[r²SCAN+rVV10] NiAgO₂ (100) surface (space group C2/m, #12), 15.6 Å film (remark: doubtful: the gap is so narrow that the bands may be crossed or inverted): calculated band gap = 0.14 eV
[revTPSS] high-temperature tetragonal NbPO₅, tin substitutional on niobium (Sn_Nb), 1 in 4: net spin moment of the cell = 1 μB, largest spin moment on one atom = 0.551 μB